Simulation summary

Task: estimate the result of a collision-limit estimate on CCSD(T)//PBE0-D3(BJ) for the gas-phase reaction NbCl5(AsH3) → NbCl5 + AsH3 (remark: not checked against measurements).
Answer: log10(k∞,max/s⁻¹) at 200 °C 12.4

Task: estimate the result of a collision-limit estimate on PBE0-D3(BJ) for the gas-phase reaction Rh(C5Me5)(chd) → Rh(chd) + C5Me5 (chd: 1,3-cyclohexadiene) (remark: not checked against measurements; a structure keeps a stray imaginary mode).
Answer: log10(k∞,max/s⁻¹) at 200 °C -25.9, log10(k∞,max/s⁻¹) at 300 °C -17.8 and log10(k∞,max/s⁻¹) at 400 °C -12.0

Task: estimate the result of a collision-limit estimate on CCSD(T)//PBE0-D3(BJ) for the gas-phase reaction NiCl2(CO) → NiCl2 + CO (remark: not checked against measurements; a ground state's spin is unsure; the program warned about an electronic state).
Answer: log10(k∞,max/s⁻¹) at 200 °C 10.4, log10(k∞,max/s⁻¹) at 300 °C 11.4 and log10(k∞,max/s⁻¹) at 400 °C 12.0

Task: estimate the result of a collision-limit estimate on ωB97M(2)//PBE0-D3(BJ) for the gas-phase reaction NbF5(AsH3) → NbF5 + AsH3 (remark: not checked against measurements).
Answer: log10(k∞,max/s⁻¹) at 200 °C 12.5

Task: estimate the result of a collision-limit estimate on r²SCAN-D4//PBE0-D3(BJ) for the gas-phase reaction Rh(iPr-amd)(CO)2 → Rh(iPr-amd)(CO) + CO (iPr-amd: N,N'-diisopropylacetamidinato) (remark: not checked against measurements).
Answer: log10(k∞,max/s⁻¹) at 400 °C -0.6

Q: What does a collision-limit estimate on CCSD(T)//PBE0-D3(BJ) give for the gas-phase reaction VF → V + F (remark: not checked against measurements; a ground state's spin is unsure; a large T1 diagnostic; the program warned about an electronic state)?
A: The log10(k∞,max/s⁻¹) at 200 °C is -43.9, the log10(k∞,max/s⁻¹) at 300 °C is -33.6 and the log10(k∞,max/s⁻¹) at 400 °C is -26.3.

Task: estimate the result of a collision-limit estimate on ωB97M(2)//PBE0-D3(BJ) for the gas-phase reaction Sc(OAc)3 → Sc(OAc)2 + OAc (remark: not checked against measurements).
Answer: log10(k∞,max/s⁻¹) at 200 °C -42.7, log10(k∞,max/s⁻¹) at 300 °C -31.8 and log10(k∞,max/s⁻¹) at 400 °C -24.1

Q: What does a collision-limit estimate on ωB97M-V//PBE0-D3(BJ) give for the gas-phase reaction Ru(Me-amd)2(CO)2 → Ru(Me-amd)(CO)2 + Me-amd (Me-amd: N,N'-dimethylacetamidinato) (remark: not checked against measurements)?
A: The log10(k∞,max/s⁻¹) at 400 °C is -1.6.

Q: What does a collision-limit estimate on ωB97M(2)//PBE0-D3(BJ) give for the gas-phase reaction [ZnMe(OH)]2 → 2 ZnMe(OH) (remark: not checked against measurements)?
A: The log10(k∞,max/s⁻¹) at 200 °C is 2.8.

Q: What does a collision-limit estimate on PBE0-D3(BJ) give for the gas-phase reaction GaBr3(py) → GaBr3 + pyridine (py: pyridine) (remark: not checked against measurements)?
A: The log10(k∞,max/s⁻¹) at 200 °C is 3.5, the log10(k∞,max/s⁻¹) at 300 °C is 6.1 and the log10(k∞,max/s⁻¹) at 400 °C is 7.9.

Task: estimate the result of a collision-limit estimate on r²SCAN-D4//PBE0-D3(BJ) for the gas-phase reaction WOF4(PH3) → WOF4 + PH3 (remark: not checked against measurements).
Answer: log10(k∞,max/s⁻¹) at 200 °C 12.1 and log10(k∞,max/s⁻¹) at 300 °C 12.9

Task: estimate the result of a collision-limit estimate on ωB97M(2)//PBE0-D3(BJ) for the gas-phase reaction TaF5(NCMe) → TaF5 + MeCN (NCMe: acetonitrile) (remark: not checked against measurements).
Answer: log10(k∞,max/s⁻¹) at 200 °C 6.7, log10(k∞,max/s⁻¹) at 300 °C 8.5 and log10(k∞,max/s⁻¹) at 400 °C 9.8

Q: What does a collision-limit estimate on ωB97M(2)//PBE0-D3(BJ) give for the gas-phase reaction Ga(C5Me5) → Ga + C5Me5 (remark: not checked against measurements)?
A: The log10(k∞,max/s⁻¹) at 200 °C is -20.4, the log10(k∞,max/s⁻¹) at 300 °C is -13.9 and the log10(k∞,max/s⁻¹) at 400 °C is -9.3.

Task: estimate the result of a collision-limit estimate on PBE0-D3(BJ) for the gas-phase reaction Re(CF3)(CO)5 → Re(CO)5 + CF3 (remark: not checked against measurements).
Answer: log10(k∞,max/s⁻¹) at 200 °C -8.6, log10(k∞,max/s⁻¹) at 300 °C -3.7 and log10(k∞,max/s⁻¹) at 400 °C -0.3

Task: estimate the result of a collision-limit estimate on r²SCAN-D4//PBE0-D3(BJ) for the gas-phase reaction Hf(nPr)(OMe)3 → Hf(OMe)3 + nPr (remark: not checked against measurements).
Answer: log10(k∞,max/s⁻¹) at 200 °C -10.1, log10(k∞,max/s⁻¹) at 300 °C -4.8 and log10(k∞,max/s⁻¹) at 400 °C -1.0

Task: estimate the result of a collision-limit estimate on CCSD(T)//PBE0-D3(BJ) for the gas-phase reaction Ag(hfac)(PH3) → Ag(hfac) + PH3 (hfac: hexafluoroacetylacetonato) (remark: not checked against measurements).
Answer: log10(k∞,max/s⁻¹) at 200 °C 3.8, log10(k∞,max/s⁻¹) at 300 °C 6.2 and log10(k∞,max/s⁻¹) at 400 °C 7.8

Q: What does a collision-limit estimate on ωB97M-V//PBE0-D3(BJ) give for the gas-phase reaction Mg(C5Me5)2 → Mg(C5Me5) + C5Me5 (remark: not checked against measurements)?
A: The log10(k∞,max/s⁻¹) at 200 °C is -15.2, the log10(k∞,max/s⁻¹) at 300 °C is -8.9 and the log10(k∞,max/s⁻¹) at 400 °C is -4.5.

Q: What does a collision-limit estimate on ωB97M-V//PBE0-D3(BJ) give for the gas-phase reaction GaMe2(GeH3) → GaMe2 + GeH3 (remark: not checked against measurements)?
A: The log10(k∞,max/s⁻¹) at 200 °C is -13.0, the log10(k∞,max/s⁻¹) at 300 °C is -7.7 and the log10(k∞,max/s⁻¹) at 400 °C is -4.0.

Task: estimate the result of a collision-limit estimate on CCSD(T)//PBE0-D3(BJ) for the gas-phase reaction YCl3(thf) → YCl3 + THF (thf: tetrahydrofuran) (remark: not checked against measurements).
Answer: log10(k∞,max/s⁻¹) at 200 °C 0.5

Task: estimate the result of a collision-limit estimate on PBE0-D3(BJ) for the gas-phase reaction LaCp2(NH2) → LaCp2 + NH2 (remark: not checked against measurements).
Answer: log10(k∞,max/s⁻¹) at 200 °C -24.0, log10(k∞,max/s⁻¹) at 300 °C -16.7 and log10(k∞,max/s⁻¹) at 400 °C -11.6

Task: estimate the result of a collision-limit estimate on ωB97M-V//PBE0-D3(BJ) for the gas-phase reaction Sc(iPr)3 → Sc(iPr)2 + iPr (remark: not checked against measurements).
Answer: log10(k∞,max/s⁻¹) at 400 °C -1.3

Q: What does a collision-limit estimate on CCSD(T)//PBE0-D3(BJ) give for the gas-phase reaction AlBr3(py) → AlBr3 + pyridine (py: pyridine) (remark: not checked against measurements)?
A: The log10(k∞,max/s⁻¹) at 200 °C is 0.1.

Q: What does a collision-limit estimate on r²SCAN-D4//PBE0-D3(BJ) give for the gas-phase reaction NbCl5(NMe3) → NbCl5 + NMe3 (remark: not checked against measurements)?
A: The log10(k∞,max/s⁻¹) at 200 °C is 8.8, the log10(k∞,max/s⁻¹) at 300 °C is 10.4 and the log10(k∞,max/s⁻¹) at 400 °C is 11.5.

Q: What does a collision-limit estimate on ωB97M(2)//PBE0-D3(BJ) give for the gas-phase reaction [AlMe2Et]2 → 2 AlMe2Et (remark: not checked against measurements)?
A: The log10(k∞,max/s⁻¹) at 200 °C is 12.5.

Q: What does a collision-limit estimate on ωB97M-V//PBE0-D3(BJ) give for the gas-phase reaction TiCl(OMe)3 → Ti(OMe)3 + Cl (remark: not checked against measurements)?
A: The log10(k∞,max/s⁻¹) at 200 °C is -27.0, the log10(k∞,max/s⁻¹) at 300 °C is -19.2 and the log10(k∞,max/s⁻¹) at 400 °C is -13.7.

Task: estimate the result of a collision-limit estimate on PBE0-D3(BJ) for the gas-phase reaction SnH3Ph → SnH3 + Ph (remark: not checked against measurements).
Answer: log10(k∞,max/s⁻¹) at 200 °C -16.3, log10(k∞,max/s⁻¹) at 300 °C -10.3 and log10(k∞,max/s⁻¹) at 400 °C -6.1

Task: estimate the result of a collision-limit estimate on CCSD(T)//PBE0-D3(BJ) for the gas-phase reaction Cu(iPr-fmd) → Cu + iPr-fmd (iPr-fmd: N,N'-diisopropylformamidinato) (remark: not checked against measurements; the program warned about an electronic state).
Answer: log10(k∞,max/s⁻¹) at 200 °C -14.9, log10(k∞,max/s⁻¹) at 300 °C -9.2 and log10(k∞,max/s⁻¹) at 400 °C -5.3

Q: What does a collision-limit estimate on r²SCAN-D4//PBE0-D3(BJ) give for the gas-phase reaction MoCl5(NCMe) → MoCl5 + MeCN (NCMe: acetonitrile) (remark: not checked against measurements)?
A: The log10(k∞,max/s⁻¹) at 200 °C is 10.3, the log10(k∞,max/s⁻¹) at 300 °C is 11.6 and the log10(k∞,max/s⁻¹) at 400 °C is 12.4.

Task: estimate the result of a collision-limit estimate on ωB97M(2)//PBE0-D3(BJ) for the gas-phase reaction MoCl4(NCMe)2 → MoCl4(NCMe) + MeCN (NCMe: acetonitrile) (remark: not checked against measurements).
Answer: log10(k∞,max/s⁻¹) at 200 °C 12.5

Task: estimate the result of a collision-limit estimate on PBE0-D3(BJ) for the gas-phase reaction ScCl2(OMe) → ScCl2 + OMe (remark: not checked against measurements).
Answer: log10(k∞,max/s⁻¹) at 200 °C -33.5, log10(k∞,max/s⁻¹) at 300 °C -24.5 and log10(k∞,max/s⁻¹) at 400 °C -18.1

Q: What does a collision-limit estimate on ωB97M(2)//PBE0-D3(BJ) give for the gas-phase reaction HfCpF3 → HfCpF2 + F (remark: not checked against measurements)?
A: The log10(k∞,max/s⁻¹) at 200 °C is -54.0, the log10(k∞,max/s⁻¹) at 300 °C is -41.6 and the log10(k∞,max/s⁻¹) at 400 °C is -32.9.